First-principles data

According to r²SCAN, Pb2HgF6 (Immm) has a NN Hg–F separation of 2.39 angstrom and a NN Pb–F separation of 2.49 angstrom.